DFT results

| crystal | space group | functional | lowest optical phonon frequency at Γ (imaginary shown as negative) [cm^-1] |
|---|---|---|---|
| Co$_{5}$Pt$_{4}$Ni | P3m1 | MACE-MPA-0 (machine-learned potential) | 21.88 |